Calculated properties

cubic CaCu4In (space group No. 216), at 4 GPa | hybrid DFT (HSE06) | computed electronic band gap 0.00 eV
monoclinic Bi2TeSeS (space group No. 12) | rMS-RPBEl | computed electronic band gap 0.31 eV
rhombohedral TlFeF6 (space group No. 148) | hybrid DFT (HSE06) | computed electronic band gap 4.15 eV
TiIr2B4 (space group Immm), on the lattice of TiCo2B4 | MS-PBEl | computed electronic band gap 0.00 eV
hexagonal FeGaO3 (space group No. 194), spins up-down-up-down | hybrid DFT (HSE06) | computed electronic band gap 3.19 eV; vs expt.: FeGaO3 (Pna21): band gap = 2.3 eV (approximate value)
monoclinic Zr3Ti2VCu2 (space group No. 5) | hybrid DFT (HSE06) | computed electronic band gap 0.00 eV
monoclinic TaTi3Al8 (space group No. 8) | vdW-DF2 | computed electronic band gap 0.00 eV
orthorhombic Pt2NiSi (space group No. 69), on the lattice of Pt2NiGe | DFT (r2SCAN) | computed electronic band gap 0.00 eV
La2TiN2Se2 (space group I4/mmm) | BLYP | computed electronic band gap 0.33 eV
hexagonal MoMnCo6 (space group No. 187) | hybrid DFT (HSE06) | computed electronic band gap 0.00 eV
orthorhombic ordered Cd0.5Zn0.5PbO2 (space group No. 44) | r²SCANh | computed electronic band gap 2.46 eV
monoclinic Sc2TaC2 (space group No. 15) | HISS+SOC | computed electronic band gap 0.00 eV